DFT results

| formula | symmetry | functional | magnetic moment [μB/atom] |
|---|---|---|---|
| BaZnPb | P6<sub>3</sub>/mmc | PBE | 0.0 |
| Ag<sub>3</sub>NiF<sub>6</sub> | P4/mmm | r2SCAN+U | 0.0 |
| NaCrCl<sub>3</sub> | C2/c | r2SCAN+U | 0.8 |
| K<sub>3</sub>NaO<sub>2</sub> | P4/nmm | HSE06 | 0.0 |
| CrO | C2/m | r2SCAN+U | 0.0 |
| KMnI<sub>3</sub> | Pnma | r2SCAN+U+rVV10 | 0.0 |
| Sc<sub>2</sub>Al<sub>3</sub>F<sub>15</sub> | P-6m2 | r2SCAN | 0.0 |
| NaScSe<sub>2</sub> | Cmmm | r2SCAN | 0.0 |